DFT results

r²SCAN gives Co<sub>6</sub>GaGe(1 0 1) [P4/mmm, no. 123] a surface energy of 2.14 J/m2.

r2SCAN+rVV10 with HSE06 band edges predicts that HoNiSb(110) [F-43m] contacted by YZn(110) [Pm-3m] (remark: this method failed a lab check: a barrier's change between two metals on one substrate; 4f levels left out) has an electron barrier of 0.134 eV and a hole barrier of 0.280 eV.